Computed values

Q: What does transition-state theory on HSE06-D3(BJ)//r²SCAN+rVV10 give for the reaction O-H* + RuCp2 → O-Ru(C5H5)* + CpH (RuCp2 = bis(cyclopentadienyl)ruthenium) at a full inhibitor layer of acetic acid (bound by AcOH + OH* → C2H3O2* + H2O; 0.7 per nm²) on SiOCH, modeled as methylated amorphous SiO2 with 2.8 Si-CH3 and 1.4 OH per nm² (1.45 nm² slab cell, gas phase at 10 Pa) (remark: not checked against measurements; one patch of a glass that a learned potential made; the slab may have a lower form; with estimated vibrations)?
A: The Arrhenius activation energy at 250 °C, relative to the adsorbed state is 2.60 eV, the log10[k(250 °C)/s⁻¹] for the adsorbed precursor state reacting is -13.1, the log10 of the backward rate constant (s⁻¹) at 250 °C is 7.4, the k_B T² d ln k_des/dT for the gaseous product at 250 °C is 1.17 eV, the log10(k_des/s⁻¹) of the gaseous product at 250 °C is 7.3 and the log10 of the reactive sticking coefficient at 250 °C is -24.5.

Q: What does transition-state theory on optB88-vdW//r²SCAN+rVV10 give for the reaction RuCp2 → C10H9Ru* + H* (by C-H scission, on the surface's metal atoms; RuCp2 = bis(cyclopentadienyl)ruthenium) at a full inhibitor layer of aniline (bound by aniline → C6H6N* + ½ H2; 4.5 per nm²) on bare TiN(100) (1.78 nm² cell, gas at 10 Pa) (remark: not checked against measurements; from a constrained structure, not a true saddle; its electronic state is in doubt; with estimated vibrations)?
A: The Arrhenius activation energy at 250 °C, relative to the adsorbed state is 3.65 eV and the log10[k(250 °C)/s⁻¹] for the adsorbed precursor state reacting is -22.4.

Q: What does transition-state theory on ωB97M-V//r²SCAN+rVV10 give for the reaction O-H* + Ru(EtCp)2 → O-Ru(EtCp)* + EtCpH (Ru(EtCp)2 = bis(ethylcyclopentadienyl)ruthenium) at a full inhibitor layer of bis(dimethylamino)dimethylsilane (bound by SiMe2(NMe2)2 + H* → SiC4H12N* + C2H7N; 1.8 per nm²), less one molecule per cell, on a-Al2O3 with a surface OH coverage of 7.2 per nm² (1.11 nm² slab cell, gas phase at 10 Pa) (remark: not checked against measurements; an unconfirmed saddle; one patch of a glass that a learned potential made; the slab has a lower form; with estimated vibrations)?
A: The Arrhenius activation energy at 250 °C, relative to the adsorbed state is 2.12 eV, the log10[k(250 °C)/s⁻¹] for the adsorbed precursor state reacting is -8.4, the log10 of the backward rate constant (s⁻¹) at 250 °C is 10.8 and the log10 of the reactive sticking coefficient at 250 °C is -15.1.

Task: estimate the transition-state theory on rev-vdW-DF2//r²SCAN+rVV10 result for the reaction C5H13O3Si* + H2 → C5H14O3Si + H* at a full inhibitor layer of trimethoxy(propyl)silane (bound by Si(nPr)(OMe)3 + H* → SiC5H13O2* + CH4O; 2.5 per nm²) on a-HfO2 with a surface OH coverage of 6.7 per nm² (1.19 nm² slab cell, gas phase at 10 Pa) (remark: r2SCAN+rVV10 missed its lab check on layers' densities and losses; a higher saddle may lie on the way; an approximate top, which may be no true saddle; an unconfirmed saddle; one patch of a glass that a learned potential made; the reference surface relaxed to a lower form; the saddle may be that of another motion; with estimated vibrations).
Answer: Arrhenius activation energy at 250 °C, relative to the adsorbed state 1.67 eV, log10[k(250 °C)/s⁻¹] for the adsorbed precursor state reacting -6.4, log10 of the backward rate constant (s⁻¹) at 250 °C 12.7 and log10 of the reactive sticking coefficient at 250 °C -18.5

Q: What does transition-state theory on HSE06-D3(BJ)//r²SCAN+rVV10 give for the reaction O-[C3H9Si]* + MoCl5 → O-MoCl4* + [C3H9Si]Cl at a full inhibitor layer of (dimethylamino)trimethylsilane (bound by SiMe3(NMe2) + H* → SiC3H9* + C2H7N; 3.4 per nm²), less one molecule per cell, on a-TiO2 with a surface OH coverage of 4.1 per nm² (1.46 nm² slab cell, gas phase at 10 Pa) (remark: not checked against measurements; from a constrained structure, not a true saddle; one patch of a glass that a learned potential made; the true top may be higher; with estimated vibrations)?
A: The Arrhenius activation energy at 400 °C, relative to the adsorbed state is 0.14 eV, the log10[k(400 °C)/s⁻¹] for the adsorbed precursor state reacting is 12.2, the log10 of the backward rate constant (s⁻¹) at 400 °C is 9.5 and the log10 of the reactive sticking coefficient at 400 °C is -0.1.

Q: What does transition-state theory on rev-vdW-DF2//r²SCAN+rVV10 give for the reaction HfCp(NMe2)3 → C11H22HfN3* + H* (by C-H scission; HfCp(NMe2)3 = (cyclopentadienyl)tris(dimethylamido)hafnium) at a full inhibitor layer of benzotriazole (bound by benzotriazole → C6H4N3* + ½ H2; 4.7 per nm²), less one molecule per cell, on Cu (111), bare (1.48 nm² slab cell, gas phase at 10 Pa) (remark: not checked against measurements; the inhibitors move aside, over an unknown barrier; with estimated vibrations)?
A: The Arrhenius activation energy at 250 °C, relative to the adsorbed state is 2.23 eV, the log10[k(250 °C)/s⁻¹] for the adsorbed precursor state reacting is -8.7 and the log10 of the reactive sticking coefficient at 250 °C is -22.4.

Task: estimate the transition-state theory on rev-vdW-DF2//r²SCAN+rVV10 result for the reaction SiMe3(NEt2) → C7H18NSi* + H* (by C-H scission; SiMe3(NEt2) = (diethylamino)trimethylsilane) on bare W(110) (1.13 nm² cell, gas at 10 Pa) (remark: this method missed its lab check on sticking probabilities).
Answer: Arrhenius activation energy at 250 °C, relative to the adsorbed state 0.30 eV, log10[k(250 °C)/s⁻¹] for the adsorbed precursor state reacting 8.9, log10 of the backward rate constant (s⁻¹) at 250 °C -0.2 and log10 of the reactive sticking coefficient at 250 °C -1.7

Q: What does transition-state theory on optB88-vdW//r²SCAN+rVV10 give for the reaction Ru(EtCp)(NC4H4) → C11H12NRu* + H* (by C-H scission; Ru(EtCp)(NC4H4) = (ethylcyclopentadienyl)(pyrrolyl)ruthenium) at a full inhibitor layer of acetylacetone (enol) (bound by Hacac → C5H7O2* + ½ H2; 2.5 per nm²) on Ru (0001), bare (1.57 nm² slab cell, gas phase at 10 Pa) (remark: not checked against measurements; a spectator ligand has slipped on or left its metal; an unconfirmed saddle; other bonds change too; the inhibitors move aside, over an unknown barrier; the top may be a constrained point on the way into the layer; with estimated vibrations)?
A: The Arrhenius activation energy at 250 °C, relative to the adsorbed state is 1.93 eV, the log10[k(250 °C)/s⁻¹] for the adsorbed precursor state reacting is -6.0, the log10 of the backward rate constant (s⁻¹) at 250 °C is 8.5 and the log10 of the reactive sticking coefficient at 250 °C is -14.2.

Task: estimate the transition-state theory on rev-vdW-DF2//r²SCAN+rVV10 result for the reaction Mo(PhEt)* + H2 → Mo(H2)* + PhEt (with further changes of bonds, with the co-reactant's H-H bond parted) on amorphous Si3N4 with 4.3 NH2 and 4.3 NH per nm², carrying the product of Mo(PhEt)2 → Mo(PhEt)* + PhEt (1.16 nm² cell, gas at 10 Pa) (remark: not checked against measurements; a lower path may exist; its edge-sharing tetrahedra may be unusually reactive; one patch of a glass that a learned potential made; other bonds change too; the precursor's own reaction is doubtful; the saddle covers only part of the step; the slab has a lower form).
Answer: Arrhenius activation energy at 250 °C, relative to the adsorbed state 1.52 eV, log10[k(250 °C)/s⁻¹] for the adsorbed precursor state reacting -3.0, log10 of the backward rate constant (s⁻¹) at 250 °C 2.2 and log10 of the reactive sticking coefficient at 250 °C -16.0

Task: estimate the transition-state theory on optB88-vdW//r²SCAN+rVV10 result for the reaction C6H11O* + H2 → C6H12O + H* at a full inhibitor layer of 3-hexyne (bound by hexyne + H* → C6H11*; 3.0 per nm²) on hydroxylated monoclinic ZrO2(-111), with 4.5 bridging OH per nm² (1.33 nm² cell, gas at 10 Pa) (remark: r2SCAN+rVV10 missed its lab check on layers' densities and losses; a higher saddle may lie on the way).
Answer: Arrhenius activation energy at 250 °C, relative to the adsorbed state 1.27 eV, log10[k(250 °C)/s⁻¹] for the adsorbed precursor state reacting -0.8, log10 of the backward rate constant (s⁻¹) at 250 °C 12.5 and log10 of the reactive sticking coefficient at 250 °C -18.6

Task: estimate the transition-state theory on rev-vdW-DF2//r²SCAN+rVV10 result for the reaction O-H* + MoCl5 → O-MoCl4* + HCl on a-Ta2O5 with a surface OH coverage of 4.7 per nm² (1.27 nm² slab cell, gas phase at 10 Pa) (remark: this method missed its lab check on sticking probabilities; a higher saddle may lie on the way; includes a surface proton's move; one patch of a glass that a learned potential made; other bonds change too; the slab has a lower form; with estimated vibrations).
Answer: Arrhenius activation energy at 250 °C, relative to the adsorbed state 0.34 eV and log10[k(250 °C)/s⁻¹] for the adsorbed precursor state reacting 10.8

Q: What does transition-state theory on optB88-vdW//r²SCAN+rVV10 give for the reaction C6H6N* + H2 → aniline + H* at a full inhibitor layer of aniline (bound by aniline → C6H6N* + ½ H2; 2.6 per nm²) on Mo (110), bare (1.54 nm² slab cell, gas phase at 10 Pa) (remark: r2SCAN+rVV10 missed its lab check on layers' densities and losses; a higher saddle may lie on the way)?
A: The Arrhenius activation energy at 250 °C, relative to the adsorbed state is 1.26 eV, the log10[k(250 °C)/s⁻¹] for the adsorbed precursor state reacting is -2.5, the log10 of the backward rate constant (s⁻¹) at 250 °C is 2.5 and the log10 of the reactive sticking coefficient at 250 °C is -17.7.